DFT results

the gas-phase reaction Si(CH3)3(N(CH3)2) → Si(CH3)(N(CH3)2) + C2H6 was studied in rev-vdW-DF2//PBE0-D3(BJ) (remark: not checked against measurements), where its Δ<sub>r</sub>H(298 K) equals 181.8 kJ/mol.
The reaction [C2H5O]* + MoO2Cl2 → Cl* + [C2H5O]MoO2Cl at a full inhibitor layer of ethanol (bound by EtOH + OH* → C2H5O* + H2O; 4.1 per nm²) on OH-terminated amorphous TiO<sub>2</sub> (4.1 OH nm⁻²) (1.46 nm² supercell, gas pressure 10 Pa) was studied in transition-state theory on ωB97M-V//r2SCAN+rVV10 (remark: not checked against measurements; no saddle was found; one patch of a glass that a learned potential made; the products lie above the transition state; with estimated vibrations), where its base-10 logarithm of the reactive sticking coefficient, 400 °C equals -0.1.